Computed values

With r2SCAN+rVV10, we obtain for pristine rutile TiO<sub>2</sub>(110) after substitution of 2 Br for each of 5.2 O/nm² (1.15 nm² surface cell) (remark: a rebuilt layer, which a real surface needn't reach; sensitive to the slab's thickness) a mean Bader charge of surface Ti bonded to 1 added Br, after modification of 2.29 e and a mean Ti–O back-bond length after modification, intact back bonds of surface Ti bonded to 1 added Br of 1.931 Å.